Calculated properties

formula, system, theory, Si–C_LG distance (LG: leaving group) [angstrom], new Si–O bond length [angstrom], angle between the newly formed bond and the leaving-group bond [degrees]
"first intermediate in the aqueous cleavage of the Si-C bond of SiF3-C≡CH (a cluster model of a low-k film, as made or after a plasma) by water", "3 further explicit waters, in pure water, associative path; at this point: adduct", B3LYP-D4/C-PCM, 1.836, 1.722, 122